Simulation summary

| crystal | space group | system | method | remark | calculated bandgap [eV] | observed |
|---|---|---|---|---|---|---|
| Ru3Ni | P-6m2 | (11-20) surface, 8.0 Å film | hybrid DFT (HSE06) | - | 0.00 | - |
| Cu3 Hf1 Ti1 | P4/nmm | - | mBEEF | - | 0.00 | - |
| Br1 Cu1 O2(11-20) slab | R-3m | 6.3 Å slab | HISS | doubtful | 0.59 | - |
| La1 Rh1 Si2 | P21/m | - | PBEsol+DMFT | - | 0.00 | La1 Rh1 Si2 (oC16 (CeNiSi2 type), Cmcm): band gap = 0 eV (a metal, no gap) |
| Cr1 F6 Na1(001) slab | Fm-3m | 4.1 Å slab | r2SCAN+rVV10 | - | 0.68 | - |
| TiCoSi4 | R-3m | (11-20) surface, 3.6 Å film | optB86b-vdW | - | 0.00 | - |
| Hf1 Si2(0001) slab | P6222 | 11.3 Å slab | r2SCAN+D3(BJ)-ATM | - | 0.00 | bulk Hf1 Si2 (Cmcm): band gap = 0 eV (metallic, no gap) |
| CoPd4Al5 | P4/mmm | (101) surface, 5.8 Å film | HSE12s | - | 0.00 | - |
| MgCd2ZnTe4 | P-42m | - | HSE03 | - | 1.83 | - |
| Nb1 Sb1 Ti2(110) slab | P4/mmm | 4.9 Å slab | hybrid DFT (HSE06) | - | 0.00 | - |
| Hf3 In3 Ti2(11-20) slab | P63/mcm | 8.2 Å slab | DFT (PBEsol) | - | 0.00 | - |
| Ag1 Cs2 Nb1 S4(010) slab | Fddd | 14.1 Å slab | HISS+SOC | - | 3.11 | - |
| Au1 In3 | - | (100) film, ≈10 Å thick, In → Sn substitution at the outermost In sites | HISS+SOC | - | 0.00 | - |
| Se1 Te3 Zr2 | Pm | - | HSE06+D3(BJ) | - | 0.00 | - |
| Hf1 Ir2 Zn1 | Fm-3m | - | hybrid DFT (HSE06) | - | 0.00 | - |
| Sr1 Te3(100) slab | P-421m | 7.8 Å slab | hybrid DFT (HSE06) | - | 1.77 | - |
| Ag1 Cl1(11-20) slab | R3m | 10.4 Å slab | hybrid DFT (HSE06) | - | 2.85 | bulk Ag1 Cl1 (Fm-3m): band gap = 3.25 eV (0 K, indirect) |
| MoCo2Al | Fm-3m | - | PBEsol+DMFT | - | 0.00 | - |
| C1 Ge3(100) slab | Imm2 | 9.3 Å slab | hybrid DFT (HSE06) | - | 0.00 | - |
| Ag2 As1 S4 Tl1 | I222 | - | HISS | - | 2.10 | - |
| L12 VNi3 | - | - | DFT (PBEsol) | - | 0.00 | - |
| Ba1 O2 Sr1 | Cmmm | - | DSH | - | 4.77 | - |
| C3 Ti2 V2 | C2/m | - | HISS | - | 0.00 | - |
| Pd2 Si1 Y1(10-10) slab | P63/mmc | 11.0 Å slab | DFT (r2SCAN) | - | 0.00 | - |